Calculated properties

antifluorite Mg2C, point defect Li(i), in the growth that favours it most by r²SCAN with HSE06 band edges -> E_form (EF at midgap) 1.12 eV
orthorhombic CuP2Se (No. 61), point defect S(Se), in the growth that favours it most by r²SCAN+rVV10 with HSE06 band edges -> E_form (EF at midgap) 0.21 eV
cubic ordered In0.25Al0.75As (No. 215), point defect Al(In), in the growth that favours it most by r²SCAN with HSE06 band edges -> E_form (EF at midgap) -0.06 eV
MgCdTe2 (I-42d), Mg vacancy, in the growth that favours it most by r²SCAN+rVV10 with HSE06 band edges (remark: further charges may be stable) -> E_form (EF at midgap) 1.32 eV
ZnSiAsP (I212121), Nb on Si's site, in the growth that favours it most by r²SCAN with HSE06 band edges -> E_form (EF at midgap) 2.21 eV
orthorhombic YScO3 (No. 73), point defect H(i), in the growth that favours it most by r²SCAN with HSE06 band edges -> E_form (EF at midgap) 0.61 eV
chalcopyrite BeSiN2 (No. 122), point defect V(Be), in the growth that favours it most by r²SCAN with HSE06 band edges -> E_form (EF at midgap) 4.76 eV
monoclinic SrSiN2 (No. 14), point defect V(N), site 4e at 0.29 0.09 0.92, in the growth that favours it most by r²SCAN with HSE06 band edges -> E_form (EF at midgap) 1.41 eV